Computed values

Q: What does SevenNet-0 (machine-learned potential) give for CaBaHfZrO6 (space group Pm) (remark: doubtful: the cell and its end members may not have kept one structure)?
A: The mixing energy relative to CaBaHf2O6 and CaBaZr2O6 in the Amm2 structure is 0.449 meV/atom.